Simulation summary

Formula	Symmetry	Theory	Remark	Result	measured
Ta2WSiC4	P3m1, trigonal	HSEsol	-	calculated band gap 0.00 eV	-
K2PtP2	Cmcm, orthorhombic	optPBE-vdW	-	energy of formation -0.58 eV per atom	-
La3Zr2N4	P-3m1	OFR2	-	density of states within about 0.2 eV of the Fermi level 0.419 states/eV per atom	-
zinc-blende cadmium telluride	F-43m, cubic	PBEsol	doubtful	mean electronic relative permittivity 9.054; mean lattice thermal conductivity at 300 K 6.404 W/(m K); mean lattice thermal conductivity at 300 K with a single isotope of each element 6.559 W/(m K); long-wavelength refractive index (mean over directions) 3.009	electronic permittivity = 7.3 (single crystal, 293 K, polished on pitch, infrared reflectivity), thermal conductivity = 0.06 W/(cm K) (zincblende), refractive index = 2.74 (at 1550 nm)